Computed values

Formula	Symmetry	System	Functional	Remark	Result
H₃PO₄ attack on cluster-modeled low-k organosilicate (Si(CH₃)(OH)₂-OSi(OH)₃) in water with Si-O bond rupture	-	3 additional explicit water molecules, 1 M etchant, associative mechanism	LC-ωPBE-D3(BJ)/SMD//B3LYP-D4	this method missed its lab check	Gibbs energy barrier at 25 °C (largest rise from the reactants or any minimum reached first) 84.0 kJ/mol; log10 of the Eyring rate per bond in s⁻¹ (25 °C, 1 mol/L of etchant) -1.9
amorphous InGaZnO4 of low density (5.24 g/cm³)	-	O atom (bonded to 1 In, 1 Ga and 2 Zn; 2.87 Å from the defect) at an O vacancy (charge +2; the missing O was bonded to 1 In, 1 Ga and 2 Zn; nearest metals In at 2.3 Å, Zn at 2.4 Å, Zn at 2.5 Å, Ga at 2.8 Å and Zn at 3.4 Å)	DFT (r2SCAN)	not checked against measurements; a learned potential made the glass; without the cell's charged background, about 0.2 eV higher per unit of positive charge; with the core hole its sign may differ	initial-state O 1s binding-energy shift (relative to its element's mean in the defect-free film) 0.43 eV; initial-state O 1s binding-energy shift (relative to the same atom without the defect) 0.38 eV
a-Ta₂O₅ with an OH site density of 4.7 sites/nm²	-	bis(ethylcyclopentadienyl)ruthenium adsorbed on a full inhibitor layer of acetylacetone (enol) (bound by Hacac + OH* → C5H7O2* + H2O; 3.1 per nm²), 1.27 nm² surface unit cell	transition-state theory on rev-vdW-DF2//r2SCAN+rVV10	not checked against measurements; crowded by its periodic images; one patch of a glass that a learned potential made; the slab has a lower form; with estimated vibrations	Arrhenius activation energy of molecular desorption (250 °C) 0.69 eV; log10 of the rate constant of molecular desorption in s⁻¹ (150 °C) 10.0; log10 of the rate constant of molecular desorption in s⁻¹ (250 °C) 11.6; log10 of the rate constant of molecular desorption in s⁻¹ (350 °C) 12.6
single Cu adatom on Cu(111) with 25% of the surface-layer atoms replaced by W	-	-	transition-state theory on RPBE with PBEsol's prefactor	not checked against measurements; the added element's arrangement is assumed; only a scale, as the barrier is under 3 kT	rate per path of hopping in the easiest direction (400 °C) 1.4e+11 s⁻¹
6-coordinate surface site on α-AlF₃(01-12)	-	ligand transfer F* + SiCl4 → Cl* + SiFCl3, which hands Cl to a top Al atom (originally bonded to 6 F; already with 1 Cl in place of as many F), surface unit cell of 1.92 nm²	rev-vdW-DF2//r2SCAN+rVV10	not checked against measurements	adsorption energy before reaction (negative if bound) -0.48 eV; reaction energy (from the separated reactants to the adsorbed products, before desorption) 0.45 eV; reaction energy (from the separated reactants to the separated products, in the surface's lowest form found) 0.39 eV
the gas-phase dissociative ionization e⁻ + ZnMe(OCH2CF3) → Zn(OCH2CF3)⁺ (rearranged) + CH3 + 2 e⁻	-	-	B2GP-PLYP-D3(BJ)//ωB97X-D3(BJ)	not checked against measurements	thermochemical threshold energy at 0 K 11.50 eV
substitutional O on the N site at the 180° domain wall lying in the (10-10) plane of wurtzite GaN	-	zigzag inversion domain boundary (IDB*), charge state q = +1, one defect per 99 Å² of wall, planar wall motion	r2SCAN on r2SCAN+rVV10 geometries	not checked against measurements	barrier for the same area of wall without the defect 3.418 eV
H_i in amorphous Ga₂O₃	-	charge state q = +1, hydroxyl with r(O–Ga) = 1.90, 2.15 Å and r(H···O) = 2.32 Å to the next O	DFT (r2SCAN)	a learned potential made the glass; this method's wavenumbers just missed their lab check	harmonic O-H stretch wavenumber 3694 cm-1; O-H bond length 0.970 Å; Bader charge of H 0.60 e
H/Si(001)-(2×1) (fully covered apart from the reacting sites)	-	band of the rock of SiH3 bonded to Si (2 modes per cell) at the reacting site after the step Si2H6(g) → SiH3* + SiH3* (at the two atoms of one dimer (bare Si and bare Ge)), 2.4 nm² supercell	DFT (PBEsol)	the product may have lower forms	harmonic wavenumber (intensity-weighted mean) 489 cm-1
pair of neutral Y and Tl atoms in vacuum	-	lowest potential curve found, separated-atom asymptote set to zero	scalar-relativistic r2SCAN	not checked against measurements; lacks spin-orbit coupling, which matters here	interaction energy (1.8 Å apart) 12.30 eV; interaction energy (2 Å apart) 5.363 eV; interaction energy (2.2 Å apart) 1.882 eV; interaction energy (2.4 Å apart) -0.052 eV; interaction energy (2.6 Å apart) -0.977 eV
N on O's site in amorphous In-Ga oxide (In:Ga = 1:2)	-	at an O site originally bonded to Ga at 1.88 Å, Ga at 1.91 Å, Ga at 1.95 Å	DD-PBE0	a learned potential made the glass; not checked against measurements, and a related check on crystals missed; one site in one model	reaction energy of filling the O vacancy (negative if favourable) (from ½N2, charge 0 when empty and -1 when filled, Fermi level at the conduction band minimum) -1.42 eV; reaction energy of filling the O vacancy (negative if favourable) (from ½N2, charge +2 when empty and -1 when filled, Fermi level at the conduction band minimum) -2.37 eV
surface reaction HCOOH(ads) + Cl(ads) → HCOO(ads) + HCl(ads) on Mo(111)	-	-	r2SCAN+rVV10//rev-vdW-DF2	the same calculation in rev-vdW-DF2 missed its lab check; freeing the products takes more than this barrier; no saddle, and the path may rise further; a reactant or product has no intact minimum	energy of the proposed path's top above the separately adsorbed reactants 1.21 eV
tungsten cluster (5 atoms) on SiO₂ (α-cristobalite, (101) surface, 4.9 NH₂ per nm²)	-	-	r2SCAN+rVV10	the surface is metastable, as it has a lower form; this method missed its lab check; reactions weren't searched for, so a lower one may exist	energy of a form that breaks surface bonds, relative to the lowest intact form -1.72 eV
bare Co(0001) surface	-	ordered monolayer of the phosphonic acid C12H27O3P (R-PO(OH)2 → RPO3H* + ½ H2, R = dodecyl), 3.17 × 10¹⁴ molecules/cm², 1 per cell	optB88-vdW on rev-vdW-DF2 geometries	not checked against measurements; noisy by about 0.05 eV	work function of the uncoated surface 5.24 eV
hydrogenated amorphous SiCN with 39 atomic percent hydrogen (simulated as Si₃₆N₂₂C₂₈H₅₄)	-	reaction Si-N + H2O → Si-OH + H-N of one molecule with one Si-N bond, in the activated complex formed at one typical 1.72 Å bond, where the attacked Si has 4 N ligands and the departing N binds 3 Si at 120° and 127° to that bond	r2SCAN+rVV10	the glass is a bond-switching model; other bonds change too; the attacked bond doesn't fully break	imaginary wavenumber with the rest of the glass held still 1099 cm-1; distance from the attacked Si to the leaving N 1.79 Å; distance from the attacked Si to the molecule's O 2.52 Å; distance from the molecule's O to the transferred H 1.29 Å; distance from the leaving N to the transferred H 1.29 Å
bare W(110) against amorphous Si₃N₄ having 4.3 NH₂ and 4.3 NH sites per nm²	-	initial uptake of MoCl5 after the inhibitor (dimethylamino)trimethylsilane (100 Pa; a layer with a one-molecule gap in each cell wherever it stays), precursor pressure at the surface 10 Pa	transition-state theory on rev-vdW-DF2//r2SCAN+rVV10 (no better than guessing on published processes)	this method missed its lab check on sticking probabilities; first steps on ideal surfaces, not a film's selectivity; one patch of a glass that a learned potential made; the limits are for a further step that takes 1 s or no time; the slab has a lower form; this approach missed its lab check on selectivity; uptake on Si3N4 may be too high; uptake on W(110) may be too high	lower limit of log10 of the uptake rate on W(110) over that on Si3N4 (550 °C) 0.4; upper limit of log10 of the uptake rate on W(110) over that on Si3N4 (550 °C) 1.4
the reaction Al(C2H5)2* + RuF5* → Al(C2H5)2F* + RuF4* on Al-terminated RuAl(100)	-	-	harmonic transition-state theory on rev-vdW-DF2	this method missed its lab check on barriers	log10 of the backward rate constant in s⁻¹ (300 °C, per site at unit coverages) -11.6
C at the Σ3 (112)[1-10] symmetric tilt grain boundary in fcc Rh	-	most stable interstitial site, one solute atom per 0.71 nm²	DFT (r2SCAN)	this method missed its lab check	segregation energy from an interstitial site in bulk Rh (negative if bound) -0.46 eV
(001)-oriented polar orthorhombic Hf₀.₅Zr₀.₅O₂ (space group Pca2_1) between short-circuited (110)-oriented tungsten electrodes	-	8 cation planes thick, ordered alloy, bcc W strained to fit the film, abrupt single-domain model, polarization counted from cubic fluorite, polarized from bottom to top, with one O moved from the film's outermost layer into the electrode at the top interface, one per 79 Å², neutral cell	r2SCAN+rVV10	not checked against measurements	number of electrons that the defect gives the bottom electrode's own atoms (Bader) -0.03; number of electrons that the defect gives the top electrode's own atoms (Bader) -0.39; Bader charge of the moved O -1.18 e; depth of the moved O past the electrode's first metal plane 1.18 Å
NiAl	Pm-3m	(110) antiphase boundary, 1/2[1-11] shift plus lateral slip off the ideal position, plane biaxially compressed by 2%	LDA on r2SCAN geometries	the same calculation in r2SCAN missed its lab check	fault energy 553 mJ/m²
Ge	-	substitutional S impurity, μ_tot(q = +1) = 1 μB, μ_tot(q = 0) = 0 μB	hybrid DFT (HSE06)	it has rearranged away from the named sites; one vibration describes it poorly; from an extrapolated curve; such values missed their lab check	Huang Rhys factor (charge +1, from the geometry of charge 0) 39
titanium-doped R3m InGaZnO₄ with a dopant concentration of 3.1×10²¹ cm⁻³ (25% of the gallium sites)	-	host crystal with unmixed Ga and Zn layers at its undoped r2SCAN lattice constants, regularly spaced neutral dopants, without spin-orbit effects	TASK on r2SCAN geometries	not checked against measurements; dopant states pin the Fermi level, so the carrier count is an estimate	Fermi level above the conduction band edge (undoped host with as many electrons in rigid bands) 1.167 eV; density of states at the Fermi level (undoped host with as many electrons in rigid bands) 2e+21 per eV per cm³
CaCu4P2	P42/mnm	r2SCAN structure	LAK + Boltzmann transport with a constant mean free path	the same calculation in r2SCAN missed its lab check; so anisotropic that a polycrystal's value can lie far from the mean	apparent carrier density from the size of the mean Hall coefficient at 295 K 1.09 ×10²² cm⁻³; Hall mobility at 295 K per nm of mean free path 1.76 cm²/(V s)
freestanding HfO₂ membrane with (112) faces and 8 cation layers, derived from the tetragonal P42/nmc polymorph	-	hkl in the 3.6 × 3.6 × 5.2 Å cell setting, 2 H₂O/36 Å² adsorbed on each face	one-shot HSE06 on r2SCAN+rVV10 orbitals and geometries	not checked against measurements; it may have no barrier to the lower form; only metastable	energy relative to the bulk monoclinic (P21/c) phase and free H2O at 0 K 223.5 meV per cation